Computed values

Calculations on a neutral Rh-on-Si antisite in Ti2Rh5Si (Pbam) (32-atom cell, from the pure elements) with hybrid DFT (HSE06) (remark: doubtful: it includes the strain energy of another functional's geometry) yield a ΔEf of 3.49 eV.